Computed values

When Al4C2SSe (space group I-4) is calculated with DFT-HSE06, the ΔE_f is -0.61 eV per atom.
We ran WC on Na2Mg2AsSb (space group P4mm) and found that its conduction-band effective mass is 0.14 m₀.
When V2Se2BrCl (space group Pm) is calculated with HSE06+D3(BJ), the highest spin magnetic moment among all atomic sites is 2.030 μB.
We ran SevenNet-0 (machine-learned potential) on K2AlGaTe4 (space group I-42m) and found that its average volume per atom is 33.7 Å^3/atom.
When Ba2ZrTiO6 (space group Fm-3m) (+1.5% uniaxial deformation along [111], cell otherwise fixed) is calculated with optB88-vdW, the strain-induced change in total energy is 2.907 meV atom⁻¹ and the longitudinal stress in uniaxial tension (+) or compression (−) is 4.355 GPa.
We ran PET-OMAD-S (machine-learned potential) on B5P4Sb (space group Imm2) and found that its shear modulus (VRH average) is 113.5 GPa, its E_VRH is 270.9 GPa, its Poisson's ratio (Voigt–Reuss–Hill average) is 0.193, its Vickers hardness (empirical model) is 17.14 GPa, its polycrystalline longitudinal sound velocity is 8.690 km s⁻¹ and its speed of sound (shear waves, polycrystal) is 5.360 km s⁻¹.
We ran vdW-DF on VPtNi (space group P-6m2) and found that its average volume per atom is 13.8 Å^3/atom.
When Cs2SeI4 (space group I4/mmm) (-1.2% biaxial strain in the (001) plane) is calculated with optB88-vdW, the theoretical direct gap E_g,dir is 1.406 eV.
We ran HSE03 on Ag3Zn2Al (space group Cmmm) (remark: without LO-TO splitting) and found that its highest phonon wavenumber at q = 0 (without LO–TO splitting) is 229 1/cm.
We ran SevenNet-l3i5 (machine-learned potential) on SrMgC2O6 (space group R-3) (+2% biaxial strain in the (0001) plane) and found that its average volume per atom is 12.1 Å^3/atom.
When In2SnS (space group I-42d) (+0.75% uniaxial strain along [110]) is calculated with DFT-PBEsol (remark: without LO-TO splitting), the highest phonon wavenumber at q = 0 (without LO–TO splitting) is 227 1/cm.
When Ca6PdSb2Au3 (space group Immm) is calculated with MACE-MPA-0 (machine-learned potential), the compression modulus is 42 GPa.
We ran DFT-r2SCAN on In4AlN4Sb (space group R3m) and found that its average volume per atom is 17.7 Å^3/atom.
We ran TM on Hf2TaSe3Te3 (space group P3m1) ((0001) biaxial strain, ε = -4.5%) (remark: doubtful) and found that its near-Fermi-level density of states (DOS, window half-width ≈ 0.2 eV) is 0.450 states/eV per atom.
We ran DFT (LDA) on ZnHfO3 (space group R-3) and found that its average high-frequency dielectric constant is 4.719, its directionally averaged long-wavelength refractive index is 2.172 and its birefringence Δn (n_e − n_o) is -0.127.
When AgGaSi5 (space group P4/mmm) is calculated with DFT (LDA), the theoretical band gap is 0.00 eV.
When Sn2S3Te (space group Pmn2_1) is calculated with DFT (LDA) (remark: doubtful: it includes the strain energy of another functional's geometry), the ΔE_f is -0.33 eV per atom.
We ran optB86b-vdW on AgCo4Sn (space group F-43m) and found that its ΔE_f is 0.21 eV per atom.
When potassium azide (space group R-3m) is calculated with DFT-PBEsol, the average high-frequency dielectric constant is 2.227, the directionally averaged long-wavelength refractive index is 1.492 and the birefringence Δn (n_e − n_o) is 0.382. In the lab, KN3 (I4/mcm) shows an electronic permittivity of 2.3 and a size of the birefringence of 0.14 (at 589 nm, approximate value).
When brownmillerite barium indate (+2.4% uniaxial deformation along [100], cell otherwise fixed) is calculated with DFT-r2SCAN, the static dielectric constant ε_0 is 16.0.
When K2MgH3F (space group Immm) is calculated with DFT-PBEsol, the static dielectric constant ε_0 is 7.6.
When In2GeS (space group I-42d) is calculated with MACE-MPA-0 (machine-learned potential), the average volume per atom is 28.4 Å^3/atom.
When Zr3Se2 (space group I4/mmm) is calculated with TASK, the theoretical band gap is 0.00 eV.
When NbCr2Si (space group Ama2) is calculated with HISS, the near-Fermi-level density of states (DOS, window half-width ≈ 0.2 eV) is 0.388 states/eV per atom.
When InGaBi2 (space group I-42d) is calculated with PET-OMat-S (machine-learned potential), the elastic modulus C44 is 20.30 GPa, the Poisson's ratio (Voigt–Reuss–Hill average) is 0.297, the polycrystalline longitudinal sound velocity is 2.786 km s⁻¹, the speed of sound (shear waves, polycrystal) is 1.498 km s⁻¹ and the elastic Debye temperature θ_D is 149.4 K.
When SbInSe3 (space group P2_1/m) is calculated with DFT-PBEsol (remark: doubtful), the angle β between the conventional lattice vectors a and c is 90.89 degrees.
When MoCoSi (space group P-62m) (with the lattice vectors of TiCoSi) is calculated with HLE17 (remark: doubtful: the average over energy may be far from the value at the Fermi level itself, and can even change the other way), the near-Fermi-level density of states (DOS, window half-width ≈ 0.2 eV) is 1.204 states/eV per atom.
When NbW5V2 (space group I4/mmm) is calculated with r²SCAN+SOC, the average volume per atom is 15.4 Å^3/atom.
When PbZn4S4Te (space group R3m) (with the lattice vectors of CdZn4S4Te) is calculated with DFT-r2SCAN, the theoretical direct gap E_g,dir is 0.982 eV.
We ran DFT (LDA) on PbGe2Si5 (space group Cm) (remark: without LO-TO splitting) and found that its highest phonon wavenumber at q = 0 (without LO–TO splitting) is 500 1/cm.
When scheelite-type calcium tungstate (applied [110]–[001] shear of +1.12%) is calculated with PET-MAD-S 1.6 (machine-learned potential), the lowest ω_opt(Γ) (< 0 if imaginary) is 86.41 1/cm.
We ran DFT (LDA) on Sn3Si5 (space group I-42m) and found that its elastic modulus C13 is 49.31 GPa, its elastic modulus C33 is 113.4 GPa, its elastic modulus C44 is 55.07 GPa, its Poisson's ratio (Voigt–Reuss–Hill average) is 0.240, its Vickers hardness (empirical model) is 6.715 GPa and its polycrystalline longitudinal sound velocity is 5.592 km s⁻¹.